amorphous SiO2 with 4.1 Si-CH3 groups/nm², reaction HfCl4 → HfCl3* + Cl*, slab cell with a surface area of 1.45 nm² / HSE06-D3(BJ)//r2SCAN+rVV10 (remark: r2SCAN+rVV10 missed its lab check on barriers; an unconfirmed saddle; may include the release of crowding strain; one patch of a glass that a learned potential made; the slab may have a lower form) / energy barrier with respect to the adsorbed state 1.93 eV / apparent barrier (transition state vs. separated reactants) 0.88 eV
chlorine-passivated silicon (110) surface, reaction GeCl2(g) + Cl* → GeCl3* (insertion in a surface bond) at a surface Si atom, lateral cell area of 1.25 nm² / HSE06-D3(BJ)//r2SCAN+rVV10 with a ωB97M-V cluster correction (remark: not checked against measurements; includes the strain of a crowded layer) / activation energy with respect to the adsorbed reactant 2.27 eV / apparent activation energy (TS relative to the separated reactants) 1.81 eV / reverse barrier 1.31 eV / overall activation energy, largest rise from any state to a later one 2.27 eV